{"compound": "low-density a-InGaZnO4 model with ρ = 4.75 g·cm⁻³", "system": "Ga atom (bonded to 4 O at 1.82 to 1.85 Å), pristine, quenched model 2", "method": "HSE06 on r2SCAN geometries", "remark": "such values missed their lab check; a learned potential made the glass", "quadrupole coupling C_Q of ⁷¹Ga [MHz]": 11.3}